Simulation summary

Calculations on zirconium monotelluride (space group No. 186) with r2SCAN+SOC (remark: doubtful: it includes the strain energy of another functional's geometry) yield a structural energy difference relative to the P-6m2 form of 578.5 meV/atom.